When the AuRbSeS2 (0 0 1) surface (C2/c) (13.7 Å film) is calculated with DFT (PBEsol), the IP is 4.93 eV. We ran r2SCAN+D3(BJ)-ATM on the (100) surface of KNa4I5 (Immm) (6.9 Å film) and found that its IP is 5.55 eV.